Computed values

With r2SCAN+U, we obtain for Mn2SnO4 in Imma a bulk modulus K of 144 GPa.
With r2SCAN+rVV10, we obtain for Ge₃As₂Te₆ in R3m a CIE 1976 lightness of 89, an a* (CIELAB colour) of -1, a CIE b* of -1 and a C* (CIELAB color) of 2.